* CuNi5B6 in Cm: r2SCAN density of states within about 0.4 eV of the Fermi level 0.242 states/eV per atom
* Mn3InC in Pm-3m: HISS density of states within about 0.4 eV of the Fermi level 0.129 states/eV per atom, spin polarisation near the Fermi level 61.97 %, largest spin moment on one atom 4.008 μB
* ZrTi in P-6m2, 1 + 1 superlattice: WC density of states within about 0.4 eV of the Fermi level 1.298 states/eV per atom
* CdSnBiSb in Cm: PBEsol density of states within about 0.4 eV of the Fermi level 0.300 states/eV per atom, highest zone-centre vibration of the computed cell 163.6 cm⁻¹
* Sr4Au6GaSi in Fmm2: HSE06 density of states within about 0.4 eV of the Fermi level 0.361 states/eV per atom, highest zone-centre vibration of the computed cell 306.2 cm⁻¹
* Mo3WSe12 in P-1: PBEsol density of states within about 0.4 eV of the Fermi level 0.467 states/eV per atom, shear modulus (Hill average) 47.39 GPa, Young's modulus (Hill average) 113.1 GPa, Poisson's ratio (Hill average) 0.194, longitudinal speed of sound in a polycrystal 4.308 km/s, transverse speed of sound in a polycrystal 2.656 km/s
* Co2NiCu3Sn6 in R-3, under 16 GPa: HSE06 density of states within about 0.4 eV of the Fermi level 0.348 states/eV per atom
* TiTe2 in Fd-3m: MS0 density of states within about 0.4 eV of the Fermi level 0.381 states/eV per atom
* Sn2Ge4SiC in Fmm2: optPBE-vdW density of states within about 0.4 eV of the Fermi level 0.102 states/eV per atom
* NbIr2Pt in P4/mmm: AM05 density of states within about 0.4 eV of the Fermi level 0.553 states/eV per atom, energy of mixing from NbIr3 and NbPt3 in the Pm-3m structure 1.706 meV/atom
* Fe3Zn in R-3m: r2SCAN+rVV10 density of states within about 0.4 eV of the Fermi level 0.682 states/eV per atom, spin polarisation near the Fermi level -68.80 %, largest spin moment on one atom 2.716 μB
* rock-salt NbC in Fm-3m: r2SCAN+SOC density of states within about 0.4 eV of the Fermi level 0.353 states/eV per atom
* Ti3ZnC2 MAX phase: LAK density of states within about 0.4 eV of the Fermi level 0.404 states/eV per atom
* La6As2SbBi3 in C2/m: PBEsol density of states within about 0.4 eV of the Fermi level 0.239 states/eV per atom
* Cu2MnSbS4 in I-42m: r2SCAN+rVV10 density of states within about 0.4 eV of the Fermi level 0.274 states/eV per atom, spin polarisation near the Fermi level 31.51 %, largest spin moment on one atom 4.175 μB
* CrB2 in P63/mmc: PBEsol density of states within about 0.4 eV of the Fermi level 0.387 states/eV per atom
* Pt2Rh3Au4 in Fmm2: SCAN (remark: doubtful: the run may have ended in a false, metastable or unconverged electronic or spin state) density of states within about 0.4 eV of the Fermi level 1.335 states/eV per atom, largest spin moment on one atom 0.000 μB
* TaNbPd4 in C2/m: HSE06 density of states within about 0.4 eV of the Fermi level 0.485 states/eV per atom, highest zone-centre vibration of the computed cell 211.0 cm⁻¹, energy of mixing from TaPd2 and NbPd2 in the Immm structure 1.251 meV/atom
* Al4N2PAs in I-42m: LDA density of states within about 0.4 eV of the Fermi level 0.166 states/eV per atom
* HfNb2O4 in I41/amd, using the HfV2O4 cell parameters: r2SCAN density of states within about 0.4 eV of the Fermi level 0.264 states/eV per atom
* ZrTiCl6 in Fm-3m: vdW-DF-C09 (remark: not the ground state) density of states within about 0.4 eV of the Fermi level 0.483 states/eV per atom, spin polarisation near the Fermi level 59.10 %, largest spin moment on one atom 1.417 μB
* TaNbPt2Au8 in C2/m: PBEsol density of states within about 0.4 eV of the Fermi level 0.694 states/eV per atom
* Sn5GeSi3C3 in Cm, +2% biaxial strain in the (010) plane: LDA density of states within about 0.4 eV of the Fermi level 0.112 states/eV per atom, energy relative to the unstrained cell 10.00 meV/atom, mean in-plane stress, positive in tension 3.948 GPa
* Ti2AgCu in P4mm: rev-vdW-DF2 density of states within about 0.4 eV of the Fermi level 0.640 states/eV per atom